DFT results

Li3Al2Bi2 (space group C2/m) | GGA-PBEsol | DOS within ~0.2 eV of EF: 0.222 states/eV per atom
ordered GaP0.2Sb0.8 (space group P4/mmm), 6 GPa | rev-vdW-DF2 (remark: doubtful) | DOS within ~0.2 eV of EF: 0.447 states/eV per atom